Si with 1 F, 1 H and 3 extra Si added (charge state +2, configuration 421228) was studied in r2SCAN meta-GGA, where its E − E_start equals -0.27 eV.